At the PET-OMat-S+D3(BJ) (machine-learned potential) level, Ga_Si (site 2 of 2) in α-silicon nitride (on 1 of 12 sublattice sites) shows a substitutional energy of 3.17 eV.

At the PBE level, Ge_Al in WZ aluminum arsenide (on 1 of 18 sublattice sites) (remark: doubtful) shows a substitutional energy of 1.60 eV.

At the PET-OMAD-S (machine-learned potential) level, Hf_Ti in Cu1 Ti2 in I4/mmm (on 1 of 18 sublattice sites) shows a substitutional energy of 0.09 eV.

At the LDA level, Cl_Se in zincblende mercury selenide (on 1 of 16 sublattice sites) (remark: doubtful: it includes the strain energy of another functional's geometry) shows a substitutional energy of -0.30 eV.

According to LDA, Bi_Te (site 1 of 4) in Ge4 Se1 Sn1 Te4 in Cm (on 1 of 12 sublattice sites) (remark: doubtful: it includes the strain energy of another functional's geometry) has a substitutional energy of 0.90 eV.

At the PBE level, Mg_Zn in zinc aluminate spinel in Fd3̄m (on 1 of 4 sublattice sites) (remark: doubtful: it includes the strain energy of another functional's geometry) shows a substitutional energy of -2.55 eV.

According to PBE, Cd substituting for Ga in PtGa in P213 (1 in 16) has a substitutional energy of 1.00 eV.

At the PET-OMAD-S (machine-learned potential) level, Zr_Nb in C2 Hf1 Nb1 in R3̄m (on 1 of 7 sublattice sites) shows a substitutional energy of -0.57 eV.

At the r2SCAN level, Pb substituting for Al (site 1 of 3) in Al3GaO6 in Cm (1 in 9) (remark: doubtful: it includes the strain energy of another functional's geometry) shows a substitutional energy of 7.45 eV.

At the PET-OMat-S (machine-learned potential) level, Sb_Se in Pb1 S1 Se1 Sn1 in Pmm2 (on 1 of 8 sublattice sites) shows a substitutional energy of 1.55 eV.

At the LDA level, Cl_Se in Hf1 S1 Se1 in P3m1 (on 1 of 9 sublattice sites) (remark: doubtful: it includes the strain energy of another functional's geometry) shows a substitutional energy of -1.04 eV.

According to PBE, Se_Br in vacancy-ordered double perovskite potassium hexabromoplatinate(IV) in Fm3̄m (on 1 of 24 sublattice sites) (remark: doubtful: it includes the strain energy of another functional's geometry) has a substitutional energy of 1.82 eV.

At the r2SCAN+rVV10 level, Zn_Al in Al1 In1 Mg2 in P2/m (on 1 of 8 sublattice sites) shows a substitutional energy of -0.05 eV.

At the PBEsol level, Ge_Ga in gallium arsenide (GaAs) in P3m1 (on 1 of 18 sublattice sites) (remark: doubtful) shows a substitutional energy of 1.04 eV.

At the r2SCAN+D4 level, Al substituting for Zn in a sheet of ZnGa2S4 (1 in 4) (remark: doubtful: it includes the strain energy of another functional's geometry) shows a substitutional energy of -0.27 eV.

According to LDA, Bi_Pb in Pb1 S2 Zn1 in R3̄m ((0001) biaxial strain ε∥ = -4.5% (ordered-cell indexing), 1 of 8 sublattice sites) has a substitutional energy of 1.14 eV.

According to PBEsol, Ge substituting for Ga (site 2 of 3) in GaAlAs2 in P3m1 (1 in 9) has a substitutional energy of 1.19 eV.

According to PBEsol, B_C in rocksalt titanium carbide (on 1 of 27 sublattice sites) (remark: doubtful: it includes the strain energy of another functional's geometry) has a substitutional energy of 1.07 eV.

At the PET-MAD-S 1.6 (machine-learned potential) level, Se_Sb (next to 1 Ga and 3 In) in As1 Ga1 In2 Sb2 in P3m1 (on 1 of 12 sublattice sites) shows a substitutional energy of -0.67 eV.

According to PBEsol, Ga_Sn in C6 Si5 Sn1 in R3 (on 1 of 4 sublattice sites) (remark: doubtful) has a substitutional energy of -0.08 eV.

At the PBEsol level, Ta_Sn in Ge2 O6 Sn1 in C2 (on 1 of 4 sublattice sites) shows a substitutional energy of -3.40 eV.

According to PBEsol, P_O (4-fold site) in Ag1 Cu7 O4 in P2/m (on 1 of 8 sublattice sites) has a substitutional energy of 2.17 eV.

At the PBE level, Al_Co in Co1 Na2 O4 Sn1 in C2/m (on 1 of 4 sublattice sites) shows a substitutional energy of -4.28 eV.

According to LDA, O_N (site 2 of 3) in C1 Hf3 N2 in P2/m (on 1 of 8 sublattice sites) (remark: doubtful: it includes the strain energy of another functional's geometry) has a substitutional energy of -0.87 eV.

At the WC level, Al_Ge in C1 Ge1 S4 in I4̄ (on 1 of 5 sublattice sites) (remark: doubtful: it includes the strain energy of another functional's geometry) shows a substitutional energy of -0.70 eV.

At the PET-MAD-S 1.6 (machine-learned potential) level, F substituting for N (next to 6 Zr) in Zr2NbN3 in P-3m1 (1 in 12) shows a substitutional energy of 0.33 eV.

According to PBE, O substituting for N (next to 1 Ga and 5 Sc) in Sc3InGa2N6 in Cm (1 in 12) (remark: doubtful: it includes the strain energy of another functional's geometry) has a substitutional energy of -1.98 eV.

According to RPBE, K substituting for Ba (site 1 of 2) in Ba3HfTi2O9 in Pmm2 (1 in 6) (remark: doubtful: it includes the strain energy of another functional's geometry) has a substitutional energy of 3.79 eV.

According to PET-OMat-S (machine-learned potential), Ag substituting for Cd in alpha-CdSO4 in Pmn21 (1 in 4) has a substitutional energy of 2.89 eV.

At the PW91 level, Cd_Mg in Mg1 O4 Zn3 in P3m1 (on 1 of 4 sublattice sites) (remark: doubtful: it includes the strain energy of another functional's geometry) shows a substitutional energy of 3.52 eV.

According to SevenNet-0 (machine-learned potential), Ta_W in tungsten mononitride (WN) in P6₃mc (on 1 of 18 sublattice sites) has a substitutional energy of -1.58 eV.

According to RPBE, Cd_Al in CsCl-type IrAl (on 1 of 16 sublattice sites) (remark: doubtful: it includes the strain energy of another functional's geometry) has a substitutional energy of 2.59 eV.